First-principles data

At the rVV10 level, TaVSn₂ [I4mm] (remark: doubtful: it includes the strain energy of another functional's geometry) shows an energy of mixing from VSn and TaSn in the I4/mmm structure of 14.42 meV/atom.